Calculated properties

Compound  Case  Method  Result
gaseous nBuOH  name: 1-butanol  ωB97X-D3(BJ)  shortest C-H bond length 1.101 Å; longest C-H bond length 1.108 Å; shortest C-C bond length 1.520 Å; longest C-C bond length 1.527 Å; C-O bond length 1.425 Å; O-H bond length 0.963 Å
bare W(110) surface  reaction Zr(NMe2)4 → C8H23N4Zr* + H* (by C-H scission; Zr(NMe2)4 = tetrakis(dimethylamido)zirconium) at a full inhibitor layer of bis(dimethylamino)dimethylsilane (bound by SiMe2(NMe2)2 → SiC4H12N* + C2H6N*; 1.3 per nm²), 1.48 nm² cell  r²SCAN+rVV10  reacting C-H distance at the transition state 1.57 Å; reacting H-W distance at the transition state 1.84 Å; reacting C-W distance at the transition state 2.31 Å